Simulation summary

| crystal | space group | system | theory | remark | result |
|---|---|---|---|---|---|
| Al2AsSb | R3m | - | PET-OMat-S (machine-learned potential) | - | volume 26.8 Å³ per atom |
| PbBi | P4/mmm | - | SevenNet-0 (machine-learned potential) | - | shear modulus (Hill average) 5.23 GPa; Young's modulus (Hill average) 15.12 GPa; elastic constant C11 56.53 GPa; elastic constant C12 39.12 GPa; elastic constant C13 43.01 GPa; elastic constant C33 47.24 GPa |
| ZrMoS5 | I4mm | at 6 GPa | DFT (r2SCAN) | - | density of states within about 0.2 eV of the Fermi level 0.408 states/eV per atom |
| HfVTi2O8 | Cmm2 | +1% biaxial strain in the (100) plane, other dimensions held | optB86b-vdW | doubtful | spin polarisation near the Fermi level 91.41 % |